Calculated properties

| crystal | system | theory | restoring force on AlO at 7.67 fs [eV/Å] | restoring force on AlO at 15.41 fs [eV/Å] | restoring force on AlO at 23.23 fs [eV/Å] | restoring force on AlO at 32.59 fs [eV/Å] | restoring force on AlO at 42.27 fs [eV/Å] | restoring force on AlO at 53.71 fs [eV/Å] |
|---|---|---|---|---|---|---|---|---|
| initially clean Al(111) surface with O at a coverage of 1.2 × 10¹⁴ cm⁻² | recoil ejection of AlO from the surface, kick along the outward normal to the group AlO as a whole with ligands that it shared with its neighbours, which has 9 Al-Al and 2 O-Al bonds to the surface and whose Al lies 0.76 Å below the highest atom, 0.83 nm² cell at 0 K, one trajectory after a recoil of 11.1 eV | r²SCAN molecular dynamics | 2.80 | 3.05 | 2.62 | 2.01 | 1.95 | 2.00 |